DFT results

At the DFT-r2SCAN level, Al4ZnPt3Sr2 (space group P-4m2, No. 115) shows a width of the energy range where the principal components of Re ε differ in sign of 0.00 eV and a mean imaginary dielectric constant ε₂ due to interband transitions at wavelengths of 800 to 2500 nm of 43. At the DFT-r2SCAN level, CuHf3 (space group Pm-3n, No. 223) shows a L* (CIELAB colour) of 85, a CIELAB a* of -2, a b* (CIELAB color) of 7 and a CIELAB chroma of 7. According to DFT-r2SCAN, PdMg2CaBa (space group P4/mmm, No. 123) has a volume of 30.8 Å³ per atom. At the r2SCAN+U level, SrCaVF6 (space group P-31c) shows a mean Sr Bader volume of 17.8 Å^3, a mean Ca Bader volume of 11.7 Å^3, a mean V Bader volume of 10.5 Å^3 and a mean F Bader volume of 16.9 Å^3.